First-principles data

When a slab model of the (10-10) surface of ruthenium (Ru) (~7 Å thick, outermost Ru replaced by Ni) is calculated with GGA-PBEsol, the density of states within about 0.2 eV of the Fermi level is 1.338 states/eV per atom.
When ordered Ga0.8Al0.2As (I-4, No. 82) is calculated with GGA-PBEsol, the lattice constant a is 8.995 Å and the lattice constant c is 5.689 Å.
We ran r²SCAN on a Hg dopant on a Ga site (Hg_Ga) (site 1 of 5) in indium gallium nitride (InGa5N6) (P3m1, No. 156) (1 out of 15) and found that its lattice constant a is 3.266 Å, its lattice constant c is 16.04 Å, its mean distance from the doped site to its 4 nearest neighbours is 2.262 Å and its change in volume per atom is 2.108 %.
We ran GGA-PBE on intermetallic Mn2Co3Ni3 (P-4m2, No. 115) (remark: doubtful) and found that its spin polarisation near the Fermi level is -4.53 %.